Calculated properties

| crystal | space group | functional | bulk modulus [GPa] |
|---|---|---|---|
| orthorhombic N3Sc2Y | Immm | PET-MAD-S 1.6+D3(BJ) (machine-learned potential) | 177 |
| tetragonal GeO4Sn | P-42_1m | SevenNet-l3i5 (machine-learned potential) | 184 |
| NaAgNb2O6 | R3 | SevenNet-l3i5 (machine-learned potential) | 105 |
| trigonal Al2NP | P3m1 | GGA-PBE | 111 |
| monoclinic CoMnO7V2 | C2 | SevenNet-l3i5 (machine-learned potential) | 99 |
| monoclinic HgMg2S4Zn | Cm | GGA-PBEsol | 62 |
| InFeNiO4 | R3m | MACE-MPA-0 (machine-learned potential) | 139 |
| tetragonal CoCuNi | I4mm | PET-OMat-S (machine-learned potential) | 175 |